Simulation summary

A surface Mo atom (bonded to 10 Mo, and to Cl of the adsorbate; level with the adsorbate-free surface's top heavy atom; one of 3 alike) beside reacted SiH3Cl (split into SiH2 (on Mo), H (on Mo) and Cl (on Mo)) on clean Mo(110) (coverage 0.89 per nm²) was studied in r²SCAN+rVV10 (remark: other products may be lower), where its shortest bond length Mo-Mo equals 2.67 Å, its longest bond length Mo-Mo equals 3.15 Å and its bond length Mo-Cl (to the adsorbate) equals 2.58 Å.